We ran HISS + transition-state theory with r2SCAN prefactors on missing oxygen atom in amorphous In-Zn oxide with an In-to-Zn atomic ratio of 1:5 (sample average) (remark: a learned potential made the glass; not checked against measurements) and found that its base-10 logarithm of the defect diffusivity in cm²/s at 100 °C in the +2 charge state is -20.8, its base-10 logarithm of the defect diffusivity in cm²/s at 200 °C in the +2 charge state is -16.6, its base-10 logarithm of the defect diffusivity in cm²/s at 300 °C in the +2 charge state is -13.8 and its base-10 logarithm of the defect diffusivity in cm²/s at 400 °C in the +2 charge state is -11.9.
When a bilayer of α-In2Se3-type Ga2Se3 (fourfold side up) on α-In2Se3-type Ga2Se3 (fourfold side down) sliding from AbBcA BaCcB to AbBcA CbAaC stacking (anion positions in capital letters, lowest atomic plane first) is calculated with LDA (remark: not checked against measurements; a change to the β form may be easier than sliding), the activation energy for interlayer sliding is 18.79 meV per unit cell and the sliding barrier per area ΔE/A is 1.555 meV/Å^2.
When the reaction H2O(g) → OH* + H* (dissociative adsorption; OH goes to the In atom and H to the P atom) at the two atoms of one dimer (bare In and bare P) on clean InP(001)-(2×4) with surface heterodimers (surface cell area 2.77 nm²) is calculated with r2SCAN+rVV10, the d(O–In) at the TS (bond formed) is 2.14 Å, the d(H–P) at the TS (bond formed) is 1.57 Å, the d(O–H) at the TS (bond cleaved) is 1.49 Å and the minimum possible magnitude of the imaginary frequency at the saddle point is 841 1/cm.
When a Zn atom (bonded to 4 O at 1.86 to 2.04 Å) in InGaZnO4 (amorphous, quench rate = 270 K/ps) (sample 4, generated by quenching, no defect introduced) is calculated with r2SCAN with semicore states (remark: such values missed their lab check; a learned potential made the glass), the C_Q(⁶⁷Zn) is -24.5 MHz.